* α-cristobalite SiO₂(101) surface with 4.9 single silanol groups per nm², band of the Hf-O stretch of O bonded to C and Hf (mixed with the skeletal bend at O bonded to C and Hf; rock of CH3 bonded to C; the higher in wavenumber of 2 such; one mode per cell) at the reacting site after the step O-H* + Hf(OEt)4 → O-Hf(OEt)3* + EtOH, slab model with a cell area of 1.6 nm²: rev-vdW-DF2 (remark: the product may have lower forms) average length of the bonds undergoing the stretching vibration 1.999 angstrom